## InZn2PSe2 (space group Imm2)
r²SCAN+rVV10 results
density ρ: 5.11 g/cm^3
energy relative to the most stable decomposition products: 34 meV per atom
atomisation energy per atom: 3.13 eV/atom

## SiC4 (space group Pn-3m)
r2SCAN meta-GGA results
compression modulus: 108 GPa

## Y4BrCl3 (space group P3m1)
r²SCAN+rVV10 results
formation enthalpy: -1.7 eV/atom

## PdBiY4Se3 (space group R3m)
r²SCAN+rVV10 results
ω_p,mid/ω_p,max (principal values): 1
planar-surface α_s: 49 %
T_vis (daylight, 10 nm thick film): 50 %
−ε′/ε″ (633 nm): 0.00
reflectance at 633 nm: 35 %
difference in reflectivity between polarization directions at a wavelength of 633 nm: 7 points